freestanding HfO2 membrane with (100) faces and 6 cation layers, derived from the polar oIII polymorph (Pca2_1), polar axis c, 1×2 cell, bare, doped with 2 In for Hf and 1 O vacancy per 51 Å² cell, dopants in the middle layers by r2SCAN+rVV10 (remark: not checked against measurements; the doped film is only metastable) -> mean change on doping in the bond vectors of cation layer 1, counted from the surface, mean of both faces 0.19 Å, mean change on doping in the bond vectors of cation layer 2, counted from the surface, mean of both faces 0.22 Å, mean change on doping in the bond vectors of cation layer 3, counted from the surface, mean of both faces 0.20 Å
freestanding ZrO2 membrane with (001) faces and 6 cation layers, derived from the antipolar orthorhombic Pbca polymorph, indexed on a 10.1 × 5.3 × 5.1 Å cell, bare, doped with 1 Ge for Zr per 53 Å² cell, dopants in the outermost cation layer by r2SCAN+rVV10 (remark: not checked against measurements) -> mean bond-vector displacement upon doping in cation plane 1 from the face nearest the dopants 0.70 Å, mean bond-vector displacement upon doping in cation plane 2 from the face nearest the dopants 0.19 Å, mean bond-vector displacement upon doping in cation plane 3 from the face nearest the dopants 0.08 Å, mean bond-vector displacement upon doping in cation plane 4 from the face nearest the dopants 0.03 Å, mean bond-vector displacement upon doping in cation plane 5 from the face nearest the dopants 0.01 Å, mean bond-vector displacement upon doping in cation plane 6 from the face nearest the dopants 0.01 Å
freestanding Hf0.5Zr0.5O2 membrane with (001) faces and 6 cation layers, derived from the polar oIII polymorph (Pca2_1), polar axis c, Hf and Zr in alternate planes, 1×2 cell, with 2 × (OH⁻ added on the positive face and H⁺ added on the negative face), doped with 1 La for Hf and 1 F for O per 53 Å² cell, dopants in the outermost cation layer at the polarization's positive face by r2SCAN+rVV10 (remark: not checked against measurements) -> average change in bond vectors upon doping, cation layer 1 counted from the polarization-positive face 0.27 Å, average change in bond vectors upon doping, cation layer 2 counted from the polarization-positive face 0.14 Å, average change in bond vectors upon doping, cation layer 3 counted from the polarization-positive face 0.04 Å, average change in bond vectors upon doping, cation layer 4 counted from the polarization-positive face 0.02 Å, average change in bond vectors upon doping, cation layer 5 counted from the polarization-positive face 0.00 Å, average change in bond vectors upon doping, cation layer 6 counted from the polarization-positive face 0.00 Å
a free-standing (111) film of 6 cation layers cut from monoclinic (P21/c) ZrO2, bare, doped with 2 La for Zr and 1 O vacancy per 49 Å² cell, dopants in the second cation layer by r2SCAN+rVV10 (remark: not checked against measurements) -> mean bond-vector displacement upon doping in cation plane 1 from the face nearest the dopants 0.59 Å, mean bond-vector displacement upon doping in cation plane 2 from the face nearest the dopants 0.50 Å, mean bond-vector displacement upon doping in cation plane 3 from the face nearest the dopants 0.24 Å, mean bond-vector displacement upon doping in cation plane 4 from the face nearest the dopants 0.12 Å, mean bond-vector displacement upon doping in cation plane 5 from the face nearest the dopants 0.06 Å, mean bond-vector displacement upon doping in cation plane 6 from the face nearest the dopants 0.03 Å
a free-standing (001) film of 6 cation layers cut from monoclinic (P21/c) Hf0.5Zr0.5O2, Hf and Zr in alternate planes, 2×1 cell, bare, doped with 2 Sm for Hf and 1 O vacancy per 53 Å² cell, dopants in the outermost cation layer at the face with the lower vacuum level before doping by r2SCAN+rVV10 (remark: not checked against measurements) -> mean change on doping in the bond vectors of cation layer 1, counted from the face with the higher vacuum level before doping 0.01 Å, mean change on doping in the bond vectors of cation layer 2, counted from the face with the higher vacuum level before doping 0.03 Å, mean change on doping in the bond vectors of cation layer 3, counted from the face with the higher vacuum level before doping 0.06 Å, mean change on doping in the bond vectors of cation layer 4, counted from the face with the higher vacuum level before doping 0.11 Å, mean change on doping in the bond vectors of cation layer 5, counted from the face with the higher vacuum level before doping 0.25 Å, mean change on doping in the bond vectors of cation layer 6, counted from the face with the higher vacuum level before doping 0.84 Å
a free-standing (001) film of 6 cation layers cut from monoclinic (P21/c) ZrO2, 2×1 cell, bare, doped with 1 Mg for Zr and 1 O vacancy per 54 Å² cell, dopants in the second cation layer by r2SCAN+rVV10 (remark: not checked against measurements) -> mean bond-vector displacement upon doping in cation plane 1 from the face nearest the dopants 0.53 Å, mean bond-vector displacement upon doping in cation plane 2 from the face nearest the dopants 0.64 Å, mean bond-vector displacement upon doping in cation plane 3 from the face nearest the dopants 0.14 Å, mean bond-vector displacement upon doping in cation plane 4 from the face nearest the dopants 0.05 Å, mean bond-vector displacement upon doping in cation plane 5 from the face nearest the dopants 0.03 Å, mean bond-vector displacement upon doping in cation plane 6 from the face nearest the dopants 0.02 Å
a free-standing (001) film of 6 cation layers cut from polar orthorhombic (Pca21) ZrO2, polar axis c, 1×2 cell, with 2 × (OH⁻ added on the positive face and H⁺ added on the negative face), doped with 1 Ce for Zr per 53 Å² cell, dopants in the middle layers by r2SCAN+rVV10 (remark: not checked against measurements) -> average change in bond vectors upon doping, cation layer 1 counted from the polarization-positive face 0.01 Å, average change in bond vectors upon doping, cation layer 2 counted from the polarization-positive face 0.02 Å, average change in bond vectors upon doping, cation layer 3 counted from the polarization-positive face 0.05 Å, average change in bond vectors upon doping, cation layer 4 counted from the polarization-positive face 0.18 Å, average change in bond vectors upon doping, cation layer 5 counted from the polarization-positive face 0.32 Å, average change in bond vectors upon doping, cation layer 6 counted from the polarization-positive face 0.25 Å
freestanding ZrO2 membrane with (100) faces and 6 cation layers, derived from the polar oIII polymorph (Pca2_1), polar axis c, 1×2 cell, bare, doped with 1 Ca for Zr and 1 O vacancy per 51 Å² cell, dopants in the middle layers by r2SCAN+rVV10 (remark: not checked against measurements; the doped film is only metastable) -> mean change on doping in the bond vectors of cation layer 1, counted from the surface, mean of both faces 0.21 Å, mean change on doping in the bond vectors of cation layer 2, counted from the surface, mean of both faces 0.26 Å, mean change on doping in the bond vectors of cation layer 3, counted from the surface, mean of both faces 0.28 Å